Calculated properties

VWO5 (space group P4/n, No. 85) / r2SCAN+U / magnetic moment 0.00 μB per atom
ZnBe3Se4 (space group I-42m, No. 121) / r2SCAN+rVV10 / magnetic moment 0.00 μB per atom
HfW2O6 (space group P42/mnm, No. 136) / r2SCAN / magnetic moment 0.00 μB per atom
Li4V2O7 (space group C2/m, No. 12) / r2SCAN / magnetic moment 0.00 μB per atom